r2SCAN+rVV10 gives the band of the skeletal bend at CH bonded to two C and Ru (mixed with the bend of CH bonded to two C and Ru; skeletal bend at Ru bonded to five C and two O; one mode per cell) at the reacting site before the step O-H* + O-Ru(EtCp)* → (O)2Ru* + EtCpH (earlier: Ru(EtCp)(dmpd) binds at O-H and loses dmpd as Hdmpd; dmpd = 2,4-dimethylpentadienyl) on amorphous SiO₂ with 4.1 OH/nm² (lateral cell size 1.5 nm²) (remark: one small patch, and a learned potential made the glass) a band composition (share of the assigned motion) of 45 %.
DD-PBE0 on HSE06 geometries gives Hf on Y's site next to a vacancy of O in cubic Y2O3 (Ia-3) (charge 0, spin 1/2, on the Y site with 6 O at a mean 2.28 Å, about C1 symmetry) a total net spin on hafnium atoms of 0.06 electrons, a total net spin on oxygen atoms of 0.34 electrons and a total net spin on yttrium atoms of 0.59 electrons.
transition-state theory on r2SCAN+rVV10 with PBEsol's prefactor predicts that a single Co adatom on a coherently strained Ag bilayer on a substrate of Pt(111) (remark: not checked against measurements; the slab's magnetism may be an artefact; the added element's arrangement is assumed; only a scale, as the barrier is under 3 kT) has a jump rate per path along the easiest diffusion direction at 25 °C of 5e+11 s⁻¹, a jump rate per path along the easiest diffusion direction at 100 °C of 6.8e+11 s⁻¹, a jump rate per path along the easiest diffusion direction at 250 °C of 9.5e+11 s⁻¹ and a jump rate per path along the easiest diffusion direction at 400 °C of 1.1e+12 s⁻¹.
r2SCAN meta-GGA gives interstitial N paired with F sitting off-centre in the Ru vacancy in Ru (P6₃/mmc, hexagonal) (96-site cell, pair separation 2.42 Å, no common host neighbours, F with 3 and N with 5 Ru neighbours) (remark: not checked against measurements; may include binding to the vacancy beside F; the interaction reaches far, so further shells and periodic images may matter) a pair binding energy (positive when binding is favorable) of 1.313 eV.
HSE06 hybrid DFT predicts that a near-interface Ga vacancy, SiO₂ on the polar faces of Al₀.₂₅Ga₀.₇₅N (5.8 Å from interface 1 toward the Al₀.₂₅Ga₀.₇₅N bulk, metal-polar (0001) Al₀.₂₅Ga₀.₇₅N/SiO₂ boundary, bonds to 4 N) (remark: one site in one model; the defect moves or rebonds away from this site) has a total spin moment in charge state +4 of 1 μB, a shortest N–N internuclear distance across the vacancy with defect charge q = +4 of 1.26 Å and a largest atomic Hirshfeld spin population, on N, charge state +4 of 0.76 μB.
PBE0-D3(BJ)//ωB97X-D3(BJ) predicts that the protonolysis reaction HfCl₄ + CH₃C(O)OH → Hf(CH₃C(O)O)Cl₃ + HCl in the gas phase (remark: the same calculation in ωB97M-V missed its lab check on transition metals' reaction enthalpies) has a molar reaction enthalpy ΔrH at T = 298 K of -11.6 kJ mol⁻¹.
PW6B95-D3(BJ) on a saddle from the learned potential OrbMol-v2 predicts that the gas-phase ligand exchange CuI + TiCl4 → CuCl + TiCl3I (remark: not checked against measurements; DFT didn't confirm this saddle) has an electronic energy of the transition state for step 1 of 2 on the singlet pathway relative to the separated reactants of -59.1 kJ mol⁻¹.
r2SCAN+rVV10 predicts that the band of the Al-O stretch of OH bonded to two Al (mixed with the bend of OH bonded to two Al; 3 modes per cell) at the reacting site after the step O-H* + O-MoF5* → (O)2MoF4* + HF (earlier: MoF6 binds at O-H and loses F as HF) on hydroxyl-terminated α-Al₂O₃(0001) (15.3 μ-OH/nm²) (lateral cell size 1.4 nm²) (remark: the product may have lower forms) has an avg. bond length (stretching bonds) of 1.798 Å and a Cartesian IFC between the bonded atoms in the bond direction of 12.2 eV/Å².
rev-vdW-DF2 predicts that an ordered monolayer of the phosphonic acid C7H9O3P (R-PO(OH)2 → RPO3H* + ½ H2, R = benzyl) on pristine Co(0001) (packing density 3.81 molecules/nm², 2 per supercell) (remark: this kind of calculation missed its lab check; such tilts were far too large) has a tail tilt ⟨θ⟩ from the surface normal of 47.5 deg.
r2SCAN meta-GGA gives a Zn atom (bonded to 4 O; 3.09 Å from the defect) at interstitial H (charge -1; as H on metal; nearest metals Ga at 1.6 Å, Zn at 2.9 Å, Zn at 3.1 Å, Ga at 3.2 Å and Zn at 3.4 Å) in a-Ga-Zn-O (cation ratio Ga:Zn = 1:2) (remark: such values missed their lab check; a learned potential made the glass; usually not the lowest form at this charge) a ⁶⁷Zn quadrupolar coupling constant C_Q of -20.1 MHz and an electric-field-gradient (EFG) asymmetry η of 0.84.
r2SCAN on HSE06 geometries predicts that a pair made of an As dopant on a N site and a Mn dopant on a Ga site in wurtzite GaN (P6₃mc, hexagonal) (charge +1, spin 3/2, about Cs symmetry, nucleus: N with 1 Mn at 1.90 Å and 3 Ga at 1.98 Å, 1.9 Å from the atom with the most spin) (remark: in a test radical the isotropic part was over 25% off the all-electron value) has an isotropic ¹⁴N hfcc of -2.61 MHz and an axial part b of the ¹⁴N hyperfine interaction (A∥ = a_iso + 2b) of -2.02 MHz.
PBEsol on rescaled r2SCAN geometries predicts that an unsupported 1.24-nm-thick nanosheet with (010) faces, made of TiSi₂ (Fddd, orthorhombic) (a < b < c setting, 18 layers of atoms, top and bottom cleaved 0.72 Å beyond the next Ti layer to expose Si, top covered with an ordered array of 4.9 N adatoms per nm²) (remark: not checked against measurements; partly reconstructed from the ideal cut) has an adsorption energy per N atom relative to ½ N₂ (negative = bound, no ZPE) of -0.52 eV.
RPBE on rescaled r2SCAN geometries predicts that an unsupported 0.49-nm-thick nanosheet with (100) faces, made of PtAl₂ (Fm3̄m, cubic) (3 atomic layers thick, Al-terminated top and bottom, current in the [001] direction at 300 K) (remark: not checked against measurements) has a width-normalised ballistic conductance for a chemical potential shift of -0.2 eV of 4.89 G₀/nm, a width-normalised ballistic conductance for a chemical potential shift of -0.1 eV of 4.98 G₀/nm, a width-normalised ballistic conductance for a chemical potential shift of +0.1 eV of 4.77 G₀/nm and a width-normalised ballistic conductance for a chemical potential shift of +0.2 eV of 4.69 G₀/nm.
r2SCAN with half a core hole predicts that an O atom (neighbours Zn at 2.09 Å (which has 4 O), In at 2.22 Å (5 O), In at 2.23 Å (5 O), In at 2.34 Å (7 O)) in a-In–Ga–Zn–O with cation ratio In:Ga:Zn = 2:1:2 (defect-free quenched configuration #5, spectral broadening 1 eV, measured ZnO peak used as the energy calibration standard) (remark: such values missed their lab check; a learned potential made the glass) has a rising-edge energy at 0.25 Mb in the O K-edge absorption spectrum of 531.23 eV, a center of mass of the O K-edge XAS spectrum between 528 and 548 eV of 538.05 eV, an E_peak (O K-edge XAS, peak 1 of 3) of 533.1 eV, an energy position of oxygen K-edge XANES peak 2 of 3 of 536.6 eV and a hν at O K-edge XAS peak 3 of 3 of 539.2 eV.
HSE06 on r2SCAN geometries predicts that an O atom (neighbours In at 2.05 Å (which has 5 O), Zn at 2.05 Å (4 O), In at 2.08 Å (5 O); 2.72 Å from the defect) at an O vacancy with one H 3.7 Å away (charge -1; as H on metal; the missing O was bonded to 1 In and 2 Zn; the metals nearest to the vacant site are Zn at 1.7 Å, In at 1.8 Å, Zn at 1.8 Å, Zn at 3.0 Å and In at 3.4 Å) in a-In-Zn-O (cation ratio In:Zn = 2:1) (remark: such values missed their lab check; a learned potential made the glass; it may ionize in a larger cell; metals trap two of the electrons, and in HSE06 such forms are almost never as stable as charge +1) has an oxygen-17 quadrupolar coupling C_Q of -5.00 MHz and an electric-field-gradient (EFG) asymmetry η of 0.37.
HSE06 + a hydrogenic model with r2SCAN's band mass predicts that a Sc dopant on a Ba site in tetragonal BaTiO₃ (remark: the perfect host is probably unstable at 0 K; less sure for a partly filled d or f shell; the host's gap is unsure; this method missed its lab check) has a (0/+) charge transition level above the VBM of 3.35 eV and a (0/+) charge transition level below the CBM of 0.00 eV.